Simulation summary

Formula & Case & Functional & Remark & Result \\
\hline
F-43m BAs containing 5.7×10²⁰ cm⁻³ of Mg_B defects (1.56% of B sites) & periodic dopants in the neutral charge state, lattice vectors of the r2SCAN-relaxed undoped host, spin-orbit effects omitted & r2SCAN meta-GGA & the same calculation in HSE06 missed its lab check & computed change in the band gap (undoped host with as many holes in jellium) 0.009 eV; optical effective mass (undoped host with as many holes in jellium) 0.327 m_e; unscreened plasma energy (undoped host with as many holes in jellium) 1.55 eV \\
F-43m GaSb containing 2.7×10²⁰ cm⁻³ of Si_Sb defects (1.56% of Sb sites) & neutral dopant repeated periodically, cell clamped at the dopant-free r2SCAN+rVV10 lattice, SO coupling ignored & r2SCAN meta-GGA & the same calculation in HSE06 missed its lab check & computed change in the band gap (undoped host with as many holes in jellium) 0.000 eV; rise of the absorption edge (undoped host with as many holes in jellium) 0.308 eV; optical effective mass (undoped host with as many holes in jellium) 0.305 m_e; unscreened plasma energy (undoped host with as many holes in jellium) 1.12 eV \\
2H-MoTe₂ (space group P63/mmc) with Sb replacing 1% of the Te atoms (2.6×10²⁰ cm⁻³) & layered crystal in bulk form, neutral dopant superlattice, r2SCAN+rVV10 cell parameters of the undoped host, SOC excluded & r2SCAN on r2SCAN+rVV10 geometries & the same calculation in HSE06 missed its lab check & computed change in the band gap (undoped host with as many holes in jellium) 0.003 eV \\
crystalline AlAs (F-43m) containing 6.25 Mg_Al impurities per hundred Al sites (1.4×10²¹ cm⁻³) & periodic dopants in the neutral charge state, lattice vectors of the r2SCAN-relaxed undoped host, spin-orbit effects omitted & LAK on r2SCAN geometries & the same calculation in HSE06 missed its lab check & computed change in the band gap (undoped host with as many holes in jellium) 0.042 eV; optical effective mass (undoped host with as many holes in jellium) 0.598 m_e; unscreened plasma energy (undoped host with as many holes in jellium) 1.77 eV \\
crystalline InGaZnO₄ (R3m) containing 4.9×10²⁰ cm⁻³ of substitutional F on 1% of the O positions & Ga and Zn in different layers, q = 0 dopant with periodic images, nearest neighbors 1 Ga and 3 Zn, r2SCAN lattice of the undoped host, site point group 3m, no SOC & r2SCAN meta-GGA & the same calculation in HSE06 missed its lab check; another form is close in energy, and other methods may prefer it & computed change in the band gap (undoped host with as many electrons in jellium) -0.001 eV; rise of the absorption edge (undoped host with as many electrons in jellium) 0.795 eV; optical effective mass (undoped host with as many electrons in jellium) 0.354 m_e; unscreened plasma energy (undoped host with as many electrons in jellium) 1.38 eV \\
P-4m2 InAlP₂ with 6.8×10²⁰ Zn atoms/cm³ occupying 6.25% of the In positions & ordered alloy, periodically repeated neutral dopants, lattice constants fixed at the undoped r2SCAN values, no SOC & LAK on r2SCAN geometries & the same calculation in HSE06 missed its lab check & computed change in the band gap (undoped host with as many holes in jellium) 0.024 eV; optical effective mass (undoped host with as many holes in jellium) 0.705 m_e; unscreened plasma energy (undoped host with as many holes in jellium) 1.15 eV \\
ZnTe (F-43m) with N on 6.25% of the Te sites (1.1×10²¹ cm⁻³) & periodic array of neutral dopants, at the undoped r2SCAN+rVV10 lattice, no spin-orbit coupling & HSE06 on r2SCAN geometries & this method missed its lab check & computed change in the band gap (undoped host with as many holes in jellium) -0.010 eV; rise of the absorption edge (undoped host with as many holes in jellium) 0.460 eV; optical effective mass (undoped host with as many holes in jellium) 0.533 m_e; unscreened plasma energy (undoped host with as many holes in jellium) 1.70 eV \\
crystalline ZnSe (F-43m) containing 6.25 Cu_Zn impurities per hundred Zn sites (1.4×10²¹ cm⁻³) & periodic dopants in the neutral charge state, lattice vectors of the r2SCAN-relaxed undoped host, spin-orbit effects omitted & HSE06 on r2SCAN geometries & this method missed its lab check & computed change in the band gap (undoped host with as many holes in jellium) 0.000 eV; rise of the absorption edge (undoped host with as many holes in jellium) 0.448 eV; optical effective mass (undoped host with as many holes in jellium) 0.691 m_e; unscreened plasma energy (undoped host with as many holes in jellium) 1.66 eV \\